| compound | space group | system | method | remark | defect formation energy [eV] |
|---|---|---|---|---|---|
| rhombohedral Cd1 O3 Sb1 | R3, no. 146 | Vac_Cd^0 defect (site 2 of 2), 30-atom cell, μi = μi(pure element) | PBEsol | - | 1.22 |
| cubic Ga1 O1 Sr3 | Pm-3m, no. 221 | N_i^0 defect, 40-atom cell, μi = μi(pure element) | HSE06 | doubtful: it includes the strain energy of another functional's geometry | -0.03 |
| trigonal P2 Pt2 Sr1 Y1 | P-3m1, no. 164 | Vac_Y^0 defect, 24-atom cell, μi = μi(pure element) | PBEsol | - | 5.29 |
| trigonal Au1 Pd2 Se3 | P-3m1, no. 164 | Pd_i^0 defect, 36-atom cell, μi = μi(pure element) | HSE06 | doubtful: it includes the strain energy of another functional's geometry | -0.31 |
| orthorhombic Cu3 Pd4 Pt1 | Pmma, no. 51 | Vac_Pd^0 defect (site 2 of 2), 32-atom cell, μi = μi(pure element) | PET-MAD-S 1.6 (machine-learned potential) | - | 1.37 |
| MnPd5Bi | P4/mmm | neutral Pd vacancy (12-fold site), 28-atom cell, from the pure elements | PBEsol | - | 1.76 |
| rhombohedral Ag1 Se3 Sn2 Te1 | R-3m, no. 166 | Ar_i^0 defect, 28-atom cell, μi = μi(pure element) | PBEsol | doubtful: a reported test of magnetic order or of stability may not show what is said of it | 0.58 |
| trigonal Ba1 K1 Sb1 | P31m, no. 157 | Vac_K^0 defect, 27-atom cell, μi = μi(pure element) | MACE-MPA-0 (machine-learned potential) | - | 0.76 |
| VPt2S4Te2 | P-1 | neutral Te-on-V antisite, 36-atom cell, from the pure elements | r2SCAN | doubtful: it includes the strain energy of another functional's geometry | 2.83 |
| rhombohedral Ga4 In1 P2 Sb3 | R3m, no. 160 | Vac_Ga^0 defect (site 1 of 4), 30-atom cell, μi = μi(pure element) | HSE06 | doubtful: it includes the strain energy of another functional's geometry | 2.55 |
| orthorhombic La2 Te5 | Cmcm, no. 63 | Vac_Te^0 defect (site 2 of 5), lanthanum-rich, 28 atoms/cell | HSE06+D3(BJ) | doubtful: it includes the strain energy of another functional's geometry | 1.77 |
| tetragonal Ca1 Cr2 O8 Sr1 | I-4m2, no. 119 | Vac_O^0 defect (site 2 of 2), 36-atom cell, μi = μi(pure element) | HSE06 | - | 2.87 |
| monoclinic Co1 Sc2 Si2 | C2/m, no. 12 | Vac_Sc^0 defect (6-fold site), 30-atom cell, μi = μi(pure element) | rev-vdW-DF2 | doubtful: it includes the strain energy of another functional's geometry | 3.26 |
| orthorhombic Ge1 Sr4 Zn3 | Pmm2, no. 25 | Vac_Zn^0 defect (site 1 of 3), 32-atom cell, μi = μi(pure element) | vdW-DF | doubtful: it includes the strain energy of another functional's geometry | 1.08 |
| cubic B1 Ca2 Rh6 | Fm-3m, no. 225 | Vac_Rh^0 defect, 36-atom cell, μi = μi(pure element) | HSE06 | doubtful: it includes the strain energy of another functional's geometry | 1.51 |
| monoclinic As2 Ge3 P1 | C2/m, no. 12 | Vac_Ge^0 defect (next to 3 As and 1 Ge), 36-atom cell, μi = μi(pure element) | MACE-MPA-0 (machine-learned potential) | doubtful: it includes the strain energy of another functional's geometry | 1.72 |
| orthorhombic Pb1 Se3 | Pnma, no. 62 | Vac_Se^0 defect (2-fold site), lead-rich, 32 atoms/cell | r²SCAN+rVV10 | - | 0.44 |
| orthorhombic As5 Ga2 In4 P1 | Pmm2, no. 25 | Vac_As^0 defect (site 4 of 5), 24-atom cell, μi = μi(pure element) | r2SCAN | - | 2.53 |
| hexagonal Ga1 Mg1 Pd1 | P-6m2, no. 187 | Mg_Ga^0 defect, 36-atom cell, μi = μi(pure element) | rev-vdW-DF2 | doubtful: it includes the strain energy of another functional's geometry | 0.50 |
| tetragonal Al2 Ga1 In1 P4 | I-42m, no. 121 | Ga_Al^0 defect, 40-atom cell, μi = μi(pure element) | PBEsol | - | 0.37 |
| rhombohedral Ni1 S2 Te1 | R-3m, no. 166 | Vac_S^0 defect, 28-atom cell, μi = μi(pure element) | r2SCAN | doubtful: a reported test of magnetic order or of stability may not show what is said of it | 0.33 |
| orthorhombic Bi2 Hf3 Pd4 Sb2 | Fmm2, no. 42 | Hf_i^0 defect, 33-atom cell, μi = μi(pure element) | TM | doubtful: it includes the strain energy of another functional's geometry | 0.22 |
| orthorhombic Nb1 Te5 | Cmcm, no. 63 | Nb_i^0 defect, niobium-rich, 36 atoms/cell | rVV10 | - | 0.14 |
| hexagonal As1 Ca2 Cu2 P1 | P-6m2, no. 187 | Vac_P^0 defect, 24-atom cell, μi = μi(pure element) | TM | doubtful: the cell isn't fully relaxed | 3.94 |
| rhombohedral La2 Rh9 Sr1 | R-3m, no. 166 | Vac_Rh^0 defect (site 3 of 3), 36-atom cell, μi = μi(pure element) | r2SCAN | - | 1.65 |
| Cr4AuGaC2 | P-6m2 | neutral Cr vacancy (site 2 of 2), 32-atom cell, from the pure elements | GAM | doubtful: it includes the strain energy of another functional's geometry | 0.63 |
| Ta2NbW5 | Pmm2 | neutral W vacancy (site 2 of 3), 32-atom cell, from the pure elements | r²SCAN+SOC | doubtful: it includes the strain energy of another functional's geometry | 3.95 |
| rhombohedral Ga4 Pd3 Pt1 | R3, no. 146 | Pd_Pt^0 defect, 32-atom cell, μi = μi(pure element) | PBEsol | - | 0.00 |
| rhombohedral Br6 K2 Sn1 Sr1 | R3, no. 146 | K_i^0 defect, 30-atom cell, μi = μi(pure element) | PBEsol | - | 0.11 |
| ScAl2B3N6 | Cm | neutral B vacancy (site 2 of 3), 36-atom cell, from the pure elements | r2SCAN | - | 4.11 |
| tetragonal Ca3 Pd4 Sr1 | P4/mmm, no. 123 | Ca_i^0 defect, 32-atom cell, μi = μi(pure element) | PBEsol | - | 2.02 |
| cubic As1 Br6 Cs2 Na1 | Fm-3m, no. 225 | Vac_Cs^0 defect, 30-atom cell, μi = μi(pure element) | HSE06 | doubtful: it includes the strain energy of another functional's geometry | 5.19 |